Computed values

[LDA] AlGa₅Se₆, 2D sheet (remark: doubtful: it includes the strain energy of another functional's geometry): mixing energy relative to isostructural GaSe and AlSe sheets = -3.867 meV per atom